HSE03 run on (11-20) AgPdZr surface (P6_3/mmc, hexagonal), film 7.1 angstroms in thickness finished: work function φ = 3.83 eV
r²SCAN+SOC run on SrMgPt2Zn (I-4m2), (100) surface, 8.3 Å film finished: work function φ = 3.49 eV